At the r²SCAN level, a B–S defect pair (B(Al)–S(N)) in wurtzite AlN in P6_3mc, hexagonal (charge -1) shows a mean QTAIM charge q(N) of 2 atoms 1.9 Å from the centre of the defect of -2.31 e, a Bader charge of one N atom 2.0 Å from the defect center of -2.32 e, a Bader charge of one Al atom 2.8 Å from the defect center of 2.39 e, a mean QTAIM charge q(Al) of 3 atoms 3.0 Å from the centre of the defect of 2.37 e, a mean QTAIM charge q(Al) of 4 atoms 3.3 Å from the centre of the defect of 2.40 e and a mean QTAIM charge q(N) of 2 atoms 4.1 Å from the centre of the defect of -2.40 e.
According to r²SCAN on r²SCAN+rVV10 geometries, a surface N atom (bonded to 2 Si, and to Pt of the adsorbate; 0.1 Å below the adsorbate-free surface's top heavy atom) beside intact adsorbed Pt(MeCp)Me3 on clean β-Si3N4(0001) surface (coverage 0.67 per nm²) (remark: the surface is metastable, as it has a lower form; partly dissociated, with a bond stretched by over 18%; at best metastable, as a reacted form is lower) has a ground-state Bader charge of N of -2.06 e and a final-state partial charge on N from Bader analysis, including the charge of the core hole of -1.60 e.
According to r²SCAN, a Sc–Si defect pair (Sc(Ga)–Si(Ga)) in wurtzite GaN (charge +1, atom: N with 1 Si at 1.75 Å, 2 Ga at 1.99 to 2.00 Å and 1 Sc at 2.12 Å, 1.8 Å from the defect) has a ground-state Bader charge of N of -1.92 e and a Δq_Bader(N) relative to the pristine bulk of -0.31 e.